Computed values

When LaYO3 in P3m1 is calculated with GGA-PBEsol, the volume is 14.6 Å³/atom.
We ran SevenNet-0+D3(BJ) (machine-learned potential) on ScInGa2O6 in R3 and found that its elastic constant C44 is 66.60 GPa, its Poisson's ratio (Hill average) is 0.337, its longitudinal speed of sound in a polycrystal is 6.837 km/s, its transverse speed of sound in a polycrystal is 3.393 km/s and its elastic Debye temperature is 508.5 K.
When L12 TiCo3 in Pm-3m is calculated with EAM (force field), the longitudinal speed of sound in a polycrystal is 5.584 km/s, the transverse speed of sound in a polycrystal is 2.760 km/s and the elastic Debye temperature is 396.1 K.
When CsCl-type MnHg in Pm-3m (biaxial ε_∥ = +3%, (111) plane) is calculated with MACE-MPA-0 (machine-learned potential), the energy relative to the unstrained cell is 15.05 meV/atom and the mean in-plane stress, positive in tension is 4.164 GPa.
When GaAl3O6 in R-3 is calculated with SCAN (remark: doubtful: it includes the strain energy of another functional's geometry), the energy relative to the R3 order is 3.183 meV/atom.
We ran GLLB-SC on SiO2 in P6_222 (+2% [0001] uniaxial strain, lateral dimensions fixed) and found that its mean electron effective mass is 0.56 m_e. As measured, SiO2 (amorphous) has an electron mass of 0.5 m_e (film, tunnelling effective mass, thermally grown thin oxide, Fowler-Nordheim tunnelling).
When ZrVF6 in Fm-3m is calculated with r²SCAN, the largest spin moment on one atom is 2.655 μB.
We ran SevenNet-0 (machine-learned potential) on YBi2 in Cmce and found that its bulk modulus is 54 GPa.